r2SCAN predicts that Ti5Mn8 intermetallic (#8) has a formation energy of -0.1 eV per atom.
r2SCAN gives Mn5Hg intermetallic (#12) a formation energy of 0.0 eV per atom.